Calculated properties

crystal  symmetry  method  remark  hole mass (harmonic mean over directions) [m_e]
Ga2Al2N3P  Cmm2  vdW-DF-cx  doubtful: the gap is so narrow that the bands may be inverted  0.336
Cs2ScGaTe4  C2  r2SCAN meta-GGA  -  1.059
RbLiTeI6  P312  DFT (PBEsol)  doubtful  1.356
Fr2AsOF5  I4mm  r2SCAN meta-GGA  doubtful  2.809